Ti2NbRu6Al3 (space group C2/m) by DFT (LDA) => density of states within about 0.4 eV of the Fermi energy 0.697 states/eV per atom
Ta₄Hf₄Te₃Se (space group I4mm) by r2SCAN+D3(BJ) => density of states within about 0.4 eV of the Fermi energy 0.556 states/eV per atom, HfTaSe–HfTaTe mixing energy (P4/nmm endmembers as reference) 4.377 meV per atom
AgCrO3F (space group C2/m), N substituting for O (1-fold site), 1 in 12 by r2SCAN+D3(BJ) => computed largest spacing between adjacent energy levels near the Fermi level 0.850 eV, computed gap between the highest occupied and lowest unoccupied levels 0.583 eV
(100) CuAuPtTi surface (space group I4̄m2), 7.8 Å film by MGGAC => density of states within about 0.2 eV of the Fermi energy 0.841 states/eV per atom
Zr₄YN₄ (space group I4/m) by DFT (LDA) (remark: doubtful: it includes the strain energy of another functional's geometry) => enthalpy of formation -2.0 eV/atom
(101̄1) Ni₆YGe₆ surface (space group P6/mmm), 3.8 Å film by r2SCAN+rVV10 => density of states within about 0.2 eV of the Fermi energy 0.565 states/eV per atom
AlAu (space group Pnma), Ga(Au) center, 6.25% Ga by DFT-HSE06 (remark: doubtful: the cells may differ in a second way, such as a distortion that only some of them made, so their differences needn't come from the stated change) => density of states within about 0.4 eV of the Fermi energy 0.180 states/eV per atom
AgLaSrSe₃ (space group C2/m), Y(La) center, 1 in 6 by MACE-MPA-0 (machine-learned potential) => substitution energy E_sub 0.3 eV
Rh₄YB₄ (space group P4₂/nmc) by DFT (LDA) => density of states within about 0.4 eV of the Fermi energy 0.419 states/eV per atom
Cs2Ge3Te5 (space group C2/m), (010) surface, 4.3 Å film by DFT-PBEsol => E_vac − E_CBM 3.6 eV
(101̄0) Y₃As₂Bi surface (space group P3̄m1), 7.2 Å film by WC (remark: doubtful: it includes the strain energy of another functional's geometry) => surface energy γ 1.6 J m-2
(101̄0) InPdTi surface (space group P6₃/mmc), 8.0 Å film by DFT-r2SCAN => surface energy γ 1.7 J m-2
Fe₂Ge₃ (space group P4̄c2), Si(Ge) center (5-fold site), 1 in 24 by SOGGA (remark: doubtful: it includes the strain energy of another functional's geometry) => substitution energy E_sub -0.5 eV
TlCuHfSe3 (space group Cmcm), Cd substituting for Tl, 25% Cd by DFT-HSE06 => computed gap between the highest occupied and lowest unoccupied levels 0.338 eV, total spin moment per cell 0.998 μ_B, highest spin magnetic moment among all atomic sites 0.270 μ_B
ZrMgSi₂O₇ (space group C2), Cuᵢ⁰ center, 33-atom cell by DFT-r2SCAN => total spin moment per cell 1 μ_B, highest spin magnetic moment among all atomic sites 0.633 μ_B
TaGeSb, slab cut parallel to the (100) plane, about 7 Å thick (on the ordered crystal's own axes), with V for the outermost Ta by DFT-HSE06 => vacuum work function 4.4 eV